DFT results

crystal; case; method; remark; formation energy at the Fermi energy of the electrode, using the O2 molecule as the chemical potential reference [eV]
interstitial O in a TiN(001)/m-HfO2(010)/TiN(001) stack; 9.4 Å from the electrode's outer plane at interface 1, in the monoclinic HfO2, 9.4×10¹³ per cm²; LAK; "one site in one model; the defect moves or rebonds away from this site; includes a wider rearrangement of the stack; a lone defect's would differ; only one void was searched; not checked against measurements"; -5.31